Computed values

CdI2-type NiTe2, -1% uniaxial strain parallel to [0001]; PBE; DOS near E_F (about ±0.2 eV): 0.520 states/eV per atom; Fermi-surface average of v_F: 6.059 10⁵ m/s